Computed values

formula & case & theory & remark & result \\
\hline
Zr at the bcc Mo Σ17 (530)[001] symmetric tilt grain boundary & substitutional at a Mo site 3.6 Å from the GB plane, one solute per 0.87 nm² & r2SCAN & this method missed its lab check & energy change on moving the solute from a substitutional site in bulk Mo to the segregation site 0.20 eV \\
Cl at the coincidence interface of Mo(110) with Ti-terminated TiN(111) & one solute atom per 0.98 nm², matched at 14:13 surface cells, rotated by 0.8°, TiN strained by 0.2% and -2.7% & r2SCAN & not checked against measurements; an idealized interface, with no sites tried inside the TiN & ΔE$_{seg}$ for the most stable segregation site, bulk Mo substitutional reference (negative = attractive) -1.62 eV \\
Mo(110)/bcc-Ta(110) (coincidence interface, interfacial solute: Al) & substituting on the most open Mo site, one solute atom per 0.63 nm², matched at 9:8 surface cells, rotated by 19.5°, Ta strained by 1.1% and 1.1% & r2SCAN & not checked against measurements; an idealized interface, with no sites tried inside the Ta; an atom of the conductor has entered the other material & energy change on moving the solute from a substitutional site in bulk Mo to the segregation site 0.04 eV \\
Re at the Mo(110)/β-Si$_{3}$N$_{4}$(0001) coincidence interface & solute occupying an Mo site 1.0 Å from the interface plane, one per 1.05 nm², surface cells matched 15:2, rotated by 19.5°, Si$_{3}$N$_{4}$ strained 3.6% and 1.5% & r2SCAN & not checked against measurements; an idealized interface, with no sites tried inside the Si3N4 & energy change on moving the solute from a substitutional site in bulk Mo to the segregation site -0.12 eV \\
Re at the Mo(110)/TaN(0001) coincidence interface with N-terminated WC-type TaN & solute occupying the most open Mo site, one per 1.05 nm², surface cells matched 15:14, rotated by 0.4°, TaN strained 1.4% and -0.7% & r2SCAN & not checked against measurements; an idealized interface, with no sites tried inside the TaN & energy change on moving the solute from a substitutional site in bulk Mo to the segregation site -0.13 eV \\